Calculated properties

Calculations on LiTa6C6F2 (space group P-4m2) with r2SCAN yield a negative of the reaction energy with solid Cu of 0.00 eV per Cu atom and a weight gain in the first step of copper uptake of 0.0 %.